Simulation summary

Within DFT-PBE, a neutral aluminum-on-lithium antisite (Al_Li) in alpha-lithium aluminum oxide (64-atom cell, from the pure elements) is found to have a formation energy of 6.49 eV.
A neutral Zn interstitial in 4H-ZnS (P63mc) (32-atom cell, Zn-rich) was studied in SevenNet-l3i5 (machine-learned potential), where its formation energy equals 2.24 eV.
Within DFT-PBEsol, a neutral K vacancy in KNaMg2As2 (P4mm) (24-atom cell, from the pure elements) is found to have a formation energy of 2.06 eV.
A neutral vacant selenium site (Va_Se) in B2CSe (R3m) (28-atom cell, from the pure elements) was studied in r2SCAN+rVV10 (remark: doubtful: it includes the strain energy of another functional's geometry), where its formation energy equals 0.94 eV.
A neutral vacant zirconium site (Va_Zr) in cubic BZO (Pm-3m) (40-atom cell, from the pure elements) was studied in DFT-PBE, where its formation energy equals 15.68 eV.
A neutral vacant selenium site (Va_Se) in 1T-SnSSe (under +0.8% of biaxial strain in the (0001) plane, 27-atom cell, from the pure elements) was studied in PET-OMat-S+D3(BJ) (machine-learned potential), where its formation energy equals 1.66 eV.
Within PET-OMAD-S (machine-learned potential), a neutral niobium-on-phosphorus antisite (Nb_P) in NbAsP (C2/m) (36-atom cell, from the pure elements) is found to have a formation energy of 1.82 eV.
A neutral vacant aluminum site (Va_Al) (site 1 of 6) in CoPt3Al6 (P3m1) (30-atom cell, from the pure elements) was studied in SevenNet-l3i5 (machine-learned potential), where its formation energy equals 2.08 eV.